1. trigonal ordered HfS<sub>1.5</sub>Se<sub>0.5</sub> (P3m1, no. 156), at 4 GPa: PET-OMAD-S+D3(BJ) (machine-learned potential) volume 19.4 A^3/atom
2. Pb3HgMgTe5 (R3m), +2.4% uniaxial strain along [0001]: PET-OMat-S (machine-learned potential) volume 32.7 A^3/atom